crystal & space group & case & theory & mean outward shift of the defect site's first shell of neighbours [Å] & largest shift of a host atom [Å] \\
\hline
TiSnS2Se2 & P-3m1 & neutral S-on-Sn antisite, 54-atom cell & r²SCAN+D3(BJ) & -0.107 & 0.114 \\